DFT results

Task: estimate the r2SCAN+rVV10 result for the reaction N-Ta(NtBu)(NEt2)2* + H → N-Ta(NtBu)(NEt2)* + HNEt2 (ligand's removal by a hydrogen atom; following N-H* + Ta(NtBu)(NEt2)3 → N-Ta(NtBu)(NEt2)2* + HNEt2; the grafted Ta is bonded to one N of the surface) on θ-TaN(0001), with a full layer of NH in the places of the next N (0.89 nm² cell).
Answer: Bader charge of the reacting Ta atom at the transition state 2.43 e, Bader charge of the reacting N atom at the transition state -1.07 e and Bader charge of the reacting H atom at the transition state -0.07 e